Computed values

rhombohedral CdGaSbS (space group R3m); r2SCAN+rVV10; net magnetic moment μ: 0.00 μB per atom
In3Se4 (space group R-3m); r2SCAN+rVV10; net magnetic moment μ: 0.00 μB per atom
trigonal Sr₁₀(O₂)(PO₄)₆ (space group P3̄); r²SCAN; net magnetic moment μ: 0.00 μB per atom
bixbyite Tm₂O₃; HSE (remark: 4f moments left out); net magnetic moment μ: 0.00 μB per atom
CsSr3Cu11AuO16 (space group C2/m); HSE (remark: the magnetic order is undecided); net magnetic moment μ: 0.00 μB per atom
orthorhombic ordered Ga₀.₂Al₀.₈P (space group Cmc2₁); r2SCAN+rVV10; net magnetic moment μ: 0.00 μB per atom
hexagonal La₃RuIr₂In₃ (space group P6̄2m); DFT-LDA; net magnetic moment μ: 0.00 μB per atom
tetragonal Ac₇O₈Te₂ (space group I4/mmm); r2SCAN+D4; net magnetic moment μ: 0.00 μB per atom
tetragonal LiMnO₂ (space group I4₁/a); r2SCAN+U; net magnetic moment μ: 0.00 μB per atom
Zn6(IO6)2(O2) (space group P-1); r²SCAN (remark: the magnetic order is undecided); net magnetic moment μ: 0.01 μB per atom
Na8OS3 (space group I4/mmm); SCAN; net magnetic moment μ: 0.00 μB per atom
monoclinic YTa₃O₉ (space group P2₁/m); r²SCAN; net magnetic moment μ: 0.00 μB per atom
cubic Ni₂Sc₂O₇ (space group Fd3̄m); r²SCAN; net magnetic moment μ: 0.00 μB per atom
monoclinic Hf₂Ti₉SbO₂₄ (space group P2); HSE; net magnetic moment μ: 0.00 μB per atom
tetragonal MoSi₂O₇ (space group P4/mnc); r2SCAN+U; net magnetic moment μ: 0.00 μB per atom
hexagonal PdAuBi (space group P6₃/mmc); r2SCAN+rVV10; net magnetic moment μ: 0.00 μB per atom
Zn2SnGe2O8 (space group C2/c); r²SCAN; net magnetic moment μ: 0.00 μB per atom
trigonal Ti₂CS₂ (space group P3̄m1); r²SCAN; net magnetic moment μ: 0.00 μB per atom
orthorhombic Sc₃As (space group Cmcm); r²SCAN (remark: the magnetic order is undecided); net magnetic moment μ: 0.22 μB per atom
orthorhombic InAl₂SbAs₂ (space group Cmc2₁); r2SCAN+rVV10; net magnetic moment μ: 0.00 μB per atom
tetragonal Y₃As₂O (space group P4/nmm); r²SCAN; net magnetic moment μ: 0.00 μB per atom
tetragonal Ti₄Re₂OsPd (space group P4/mmm); r²SCAN; net magnetic moment μ: 0.00 μB per atom
orthorhombic Si₂BC₂P (space group Cmc2₁); r²SCAN; net magnetic moment μ: 0.00 μB per atom
NiMn7O16 (space group P2/m); r²SCAN; net magnetic moment μ: 0.00 μB per atom
orthorhombic La₂SeS₂ (space group Pnma); r²SCAN; net magnetic moment μ: 0.00 μB per atom
monoclinic Cs₄Ga₃BTe₈ (space group Cc); r2SCAN+rVV10; net magnetic moment μ: 0.00 μB per atom
tetragonal Ta₂Sb (space group P4/nmm); r2SCAN+rVV10; net magnetic moment μ: 0.00 μB per atom
Sr16Hf7TeO32 (space group P1); PBE0; net magnetic moment μ: 0.00 μB per atom
rhombohedral Na₃CaY₃O₇ (space group R3); HSE; net magnetic moment μ: 0.00 μB per atom
Sb2Si2O7 (space group C2/m); r²SCAN; net magnetic moment μ: 0.00 μB per atom
monoclinic KLiGe₂O₅ (space group P2₁/c); HSE; net magnetic moment μ: 0.00 μB per atom
cubic Sr₃BiN (space group Pm3̄m); r²SCAN; net magnetic moment μ: 0.00 μB per atom